r2SCAN run on Si vacancy near the SiO₂/Si(001) interface (model 3), Δz = 4.9 Å into Si from interface 1, site with coordination 4 (all Si) (remark: one site in one model; a nearby site is lower; a lower state of another sort isn't counted; the same calculation in HSE06 missed its lab check) finished: transition level above valence band of Si (-1/-2) = 0.35 eV
ωB97X-D3(BJ) run on gas-phase ligand exchange via proton transfer InF₃ + (CH₃)₃CNH₂ → In((CH₃)₃CNH)F₂ + HF finished: reaction entropy at 298 K and 1 bar = -16.5 J/(mol K), zero-point contribution to the reaction enthalpy = -8.0 kJ/mol
HSE06 run on single As vacancy near where HfO₂ meets the In-terminated (001) face of InAs, 5.0 Å into the InAs from interface 1, the upper cation-terminated (001) face of InAs against HfO₂, site bonded to 4 In (remark: one site in one model; shallow levels aren't counted) finished: stable charge with the Fermi level at the VBM of InAs = 3 e, stable charge with the Fermi level at the CBM of InAs = 1 e
r²SCAN+rVV10 run on Ta/Nb(110) (single adatom) (remark: this method missed its lab check on metal adatoms) finished: adsorption energy from the free atom (negative if bound) = -6.357 eV
r2SCAN run on amorphous In-Ga-Zn oxide (In:Ga:Zn = 10:1:1), O atom (bonded to 3 In and 1 Zn; 3.85 Å from the defect) at an O vacancy holding one H (charge +1; as H on metal; the missing O was bonded to 2 Ga and 1 Zn; nearest metals Ga at 1.8 Å, Zn at 1.9 Å, Ga at 2.8 Å, Ga at 3.2 Å and In at 3.5 Å) (remark: not checked against measurements; a learned potential made the glass; without the cell's charged background, about 0.2 eV higher per unit of positive charge; with the core hole its sign may differ) finished: initial-state O 1s binding-energy shift (relative to its element's mean in the defect-free film) = -0.03 eV, initial-state O 1s binding-energy shift (relative to the same atom without the defect) = -0.13 eV
r²SCAN ΔSCF run on A-type La₂O₃, Ge–Ge complex (Ge_La–Ge_La), charge 0, atom: Ge with 4 O at 1.76 to 1.82 Å, part of the defect (remark: such values missed their lab check) finished: core-level Ge 2p binding-energy shift (relative to Ge on La's site at charge +1) = -0.20 eV, initial-state part of the Ge 2p shift (relative to Ge on La's site at charge +1) = -0.15 eV, final-state (screening) part of the Ge 2p shift (relative to Ge on La's site at charge +1) = -0.05 eV
PBEsol + Boltzmann transport with a constant mean free path run on Ti2Ni-type PdMg₂, cell and coordinates from the r²SCAN meta-GGA (remark: the same calculation in r2SCAN missed its lab check) finished: apparent carrier density from the size of the mean Hall coefficient at 295 K = 4.92 ×10²² cm⁻³, Hall mobility at 295 K per nm of mean free path = 0.792 cm²/(V s)
r²SCAN ΔSCF run on wurtzite AlN (P63mc), Ti on Al's site next to Zr on Al's site, charge -2, atom: Ti with 4 N at 2.05 to 2.10 Å and 1 Zr at 2.60 Å, part of the defect (remark: such values missed their lab check, which had only other elements) finished: core-level Ti 2p binding-energy shift (relative to Ti on Al's site at charge +1) = -5.31 eV, initial-state part of the Ti 2p shift (relative to Ti on Al's site at charge +1) = -4.57 eV, final-state (screening) part of the Ti 2p shift (relative to Ti on Al's site at charge +1) = -0.74 eV
r2SCAN run on beta-Ga₂O₃, Au replacing Ga, 6-fold O-coordinated Ga site, mean distance 2.00 Å, total magnetic moment 1 μB for q = -1 and 0 μB for q = -2 (remark: it has rearranged away from the named sites; this method missed its lab check) finished: transition level above valence band (-1/-2) = 2.71 eV, transition level below conduction band (-1/-2) = 0.31 eV
r2SCAN run on GaSb (F4̄3m, cubic), pure shear stress on the (001) plane in the [100] direction finished: volume change (at 21% shear strain) = 0.3 %, volume change (at 24.5% shear strain) = -0.1 %, volume change (at 28% shear strain) = -0.9 %, volume change (at 31.5% shear strain) = -2.4 %
PBEsol on r²SCAN geometries run on NbN (P6̄m2, hexagonal), Ga diffusing by the vacancy mechanism, Nb-substitutional, in a pair with V_Nb, rich limits at Δμi = 0 or zero vacancy formation energy, whichever is reached first, without other compounds (remark: the same calculation in r2SCAN missed its lab check; diffusion in real samples may be far faster) finished: activation energy of diffusion with equilibrium vacancies (Nb-rich) = 6.08 eV, activation energy of diffusion with equilibrium vacancies (N-rich) = 3.42 eV
RPBE//rev-vdW-DF2 run on scission of surface-bound (CH₃)₃CNH₂ into surface-bound CH₃C(CH₃)CH₃ and NH₂ on the Hf/N termination of HfN(100) (remark: not checked against measurements) finished: reaction energy (each species adsorbed separately) = -0.69 eV
rev-vdW-DF2 run on substitutional Pd at the Si site 4.2 Å below the Ru/Si-terminated CsCl-type RuSi(110) surface (remark: this method missed its lab check on pure metals) finished: substitution energy (Pd taken from solid Pd, Si returned to solid Si) = 2.25 eV
HISS run on vacant O site near the boundary between non-crystalline Y₂O₃ and non-crystalline SiO₂, 1.3 Å into a-Y₂O₃ from interface 1, 4 Y neighbors, EF = E_VBM(a-Y₂O₃), O₂ molecule reference (remark: one site in one model; not converged with the cell's size; a lower structure may be missing; not checked against measurements) finished: formation energy (charge +2) = -1.97 eV
r²SCAN with half a core hole run on amorphous GaZnO_x (Ga/Zn = 1/5), O atom (of a hydroxyl; neighbours Zn at 1.92 Å (which has 4 O), Zn at 2.08 Å (5 O), Zn at 2.09 Å (4 O); H at 1.003 Å; 1.0 Å from the defect) at interstitial H (charge +1; as a hydroxyl; nearest metals Zn at 2.5 Å, Zn at 2.6 Å, Zn at 2.6 Å, Zn at 2.7 Å and Zn at 2.7 Å), broadening width 1 eV, energies corrected to reproduce the experimental peak in ZnO (remark: such values missed their lab check; a learned potential made the glass; includes a lasting rearrangement of the glass) finished: onset of the O K-edge absorption (where the cross-section reaches 0.25 Mb) = 533.35 eV, centroid of the O K-edge absorption (over 528 to 548 eV) = 540.51 eV, peak energy of the O K-edge absorption (1st of 3 peaks) = 535.6 eV, peak energy of the O K-edge absorption (2nd of 3 peaks) = 540.4 eV, peak energy of the O K-edge absorption (3rd of 3 peaks) = 545.5 eV
rev-vdW-DF2 run on clean monoclinic HfO₂(1̄11) surface, band of the symmetric C-H stretch of CH3 bonded to N (the lower in wavenumber of 2 such; 2 modes per cell) at the reacting site after the step SiMe2(NMe2)2 → SiMe2(NMe2)* + NMe2*, cell area 1.3 nm² (remark: such values missed their lab check in r2SCAN+rVV10; the product may have lower forms) finished: harmonic wavenumber (intensity-weighted mean) = 2828 cm-1
PBEsol on r²SCAN+rVV10 geometries run on ferroelectric Pca2_1 Hf₀.₅Zr₀.₅O₂(001) film sandwiched between Mo(110) electrodes under short-circuit conditions, 8 cation planes thick, ordered alloy, bcc Mo strained to fit the film, abrupt single-domain model, polarization counted from cubic fluorite, with V in place of all the outermost cations and 1/2 O added for each outermost cation at its top interface (remark: not checked against measurements) finished: energy difference between the polarities (polarized up minus down) = -0.73 J/m²
PBEsol on HSE06 geometries run on cubic diamond (C), As–Mg complex (As_C–Mg_C), charge 0, spin 1/2, about C3v symmetry, nucleus: C with 3 C at 1.52 to 1.53 Å and 1 As at 1.83 Å, 1.83 Å from the atom with the most spin, mean of 3 alike finished: isotropic ¹³C hyperfine coupling a = 11.5 MHz, axial ¹³C hyperfine coupling b (A∥ = a + 2b) = 2.87 MHz, net spin on the atom (in its Voronoi cell) = 0.026 electrons
HSE06 run on cubic Y2O3 (Ia-3), N on O's site, net spin 1 μB at charge +2 and 0 μB at charge +1 (remark: one charge is never the lowest (negative U); the spin is unsure; the host also self-traps holes; such energies were too low in their lab check) finished: vertical emission energy if radiative (hole capture at charge +1) = 0.72 eV, vertical photoionization energy (hole release from charge +2) = 3.35 eV
HSE06 on r²SCAN geometries run on amorphous In-Zn oxide (In:Zn = 5:1), O atom (bonded to 4 In; 3.15 Å from the defect) at interstitial H (charge +1; as a hydroxyl; nearest metals In at 2.6 Å, In at 2.8 Å, In at 2.9 Å, In at 2.9 Å and In at 3.1 Å) (remark: such values missed their lab check; a learned potential made the glass) finished: quadrupole coupling C_Q of ¹⁷O = 2.57 MHz
PBEsol ΔSCF on r²SCAN+rVV10 geometries run on α-cristobalite SiO2(101) with 4.9 single silanols per nm², C atom (in C8H20HfN2; bonded to 2 H, N and C; C-N 1.47 Å, C-C 1.53 Å; one of 3 alike) of the adsorbed product of the step O-Hf(NEt2)3* + H → O-Hf(NEt2)2* + HNEt2 (earlier: Hf(NEt2)4 binds at O-H and loses NEt2 as HNEt2), coverage 0.61 per nm² (remark: not checked against measurements; the product may have lower forms) finished: core-level C 1s binding-energy shift (relative to C bonded to 2 H, N and C in gaseous Hf(NEt2)4, a mean over 8 such atoms) = -0.17 eV
PBEsol run on bulk diffusion of Sn in fcc Rh (remark: the same calculation in r2SCAN missed its lab check) finished: energy of the substitutional Sn above the most stable state of Sn there = 0.00 eV, energy of the pair of substitutional Sn and a vacancy on Rh sites above the most stable state of Sn there = 1.69 eV
optB88-vdW//rev-vdW-DF2 run on I-precovered Mo(321) (6.3 I per nm²) with adsorbed CH₃, surface cell area 1.11 nm² (remark: the same calculation in rev-vdW-DF2 missed its lab check on clean surfaces) finished: adsorption energy (negative if bound) = -2.09 eV, change in adsorption energy from the clean surface (positive if weaker) = 0.67 eV
PBE0-D3(BJ)/SMD//B3LYP-D4 run on H₃O⁺-mediated Zr–O bond hydrolysis in Zr(OH)₃–OZr(OH)₃ (ZrO₂ cluster model) in aqueous solution, hydrolysis in 1 M etchant with 4 extra explicit solvent waters (remark: this method missed its lab check; the change with temperature is unreliable; the metal has fewer neighbors than in many solids, so may react far more easily than its film; the metal may hold too few waters; ωB97M-V's barriers on metals are below measured ones; forms with a further bridge, which can be much lower, were left out) finished: log10 of the Eyring rate per bond in s⁻¹ (80 °C, 1 mol/L of etchant) = 5.8, log10 of the Eyring rate per bond in s⁻¹ (160 °C, 1 mol/L of etchant) = 7.1